hydrogen-covered diamond (001) with 2×1 periodicity, neutral As atom on C's site, surface supercell of 1.01 nm²; HSE06-D3(BJ)//r2SCAN+rVV10 (remark: r2SCAN+rVV10 missed its lab check; a carrier lies partly on the slab's underside; its electronic state is in doubt; may include the trapping of the dopant's carrier); layer-9-to-layer-3 segregation energy, inter-row position, negative values favour segregation -2.22 eV; segregation energy from the ninth to the third atomic layer (under a dimer row), negative if favourable 0.37 eV; E_seg(9→4), inter-row site, negative = favourable -1.29 eV; E_seg, 9th → 4th layer, under a dimer row (negative if favorable) 0.76 eV; segregation energy from the ninth to the sixth atomic layer, negative if favourable -0.06 eV